Formula  Case  Functional  Remark  log10(kf/s⁻¹) at 200 °C  log10(kf/s⁻¹) at 300 °C  log10(kf/s⁻¹) at 400 °C  log10(k_rev/s⁻¹) at 300 °C, per site at unit coverages
formation of NH₂NH* and H* from N₂H₄* on the Mo(110) slab with Cp preadsorbed at a surface density of 1.7 nm⁻²  lateral cell area: 1.75 nm²  harmonic transition-state theory on RPBE//rev-vdW-DF2  -  8.4  9.2  9.7  -1.0
the reaction COH* → OH* + C* on Ru(10-11)  -  harmonic transition-state theory on optB88-vdW//rev-vdW-DF2  the same calculation in rev-vdW-DF2 missed its lab check on barriers  2.2  4.1  5.3  -2.1